Calculated properties

HSE06 hybrid DFT run on Si3≡C• dangling bond near the SiO₂/4H-SiC(11-20) interface, d = 0.9 Å into 4H-SiC from interface 2 (remark: one site in one model; this method failed its lab check) finished: fixed-geometry 0 → -1 level above the valence-band edge of 4H-SiC = 2.58 eV, E_rel (q: 0 → -1, after the vertical transition) = 0.64 eV, fixed-geometry -1 → 0 level above the valence-band edge of 4H-SiC = 1.29 eV, E_rel (q: -1 → 0, after the vertical transition) = 0.64 eV, 1D configuration coordinate offset ΔQ, charge states 0/-1 = 1.4 amu^½ Å
HSE06 hybrid DFT run on V_O near the Al₂O₃/4H-SiC(0001) interface, 3.4 Å from the Si-face 4H-SiC (0001) interface (interface 1) into the amorphous Al₂O₃, bonded to 3 Al (remark: one site in one model; a metastable level; includes a wider rearrangement of the stack; not converged with the cell's size; this method missed its lab check; includes rebonding) finished: fixed-geometry +1 → 0 level above the valence-band edge of 4H-SiC = 3.11 eV, E_rel (q: +1 → 0, after the vertical transition) = 2.02 eV, 1D configuration coordinate offset ΔQ, charge states +1/0 = 15.5 amu^½ Å